Computed values

When the (101) surface of Ta2S (Pbcm) (outermost layer S (out of TaS2), subsurface Ta, Ta, half a layer of Ta2S2, Ta, TaS2, Ta, Ta, TaS (out of TaS2) and Ta) is calculated with r²SCAN, the work function is 4.26 eV.
When the (10-10) surface of YPtP (P-6m2) (outermost layer P, subsurface Y) is calculated with r²SCAN, the work function is 4.89 eV.
When the (001) surface of Sc4GeS2 (Cmcm) (outermost layer S, subsurface Sc and ScGe) is calculated with r²SCAN, the work function is 4.26 eV.
When the (10-10) surface of SrAs (P-62m) (outermost layer Sr, subsurface 2 As, Sr and Sr2As2) is calculated with r2SCAN+rVV10, the work function is 2.76 eV.
We ran r²SCAN on the (1-10) surface of Bi6RuO12 (P-1) (ending in Bi over O) and found that its work function is 4.46 eV.
When the (100) surface of NbCuGa2 (P4/mmm) (outermost layer NbGa, subsurface CuGa) is calculated with r²SCAN, the work function is 4.08 eV.
We ran r²SCAN on the (20-1) surface of Tc2P3 (C2/m) (outermost layer TcP, subsurface TcP) and found that its work function is 4.26 eV.
We ran r²SCAN on the (001) surface of FeB-type YNi (Pnma) (ending in YNi over YNi) and found that its work function is 3.01 eV.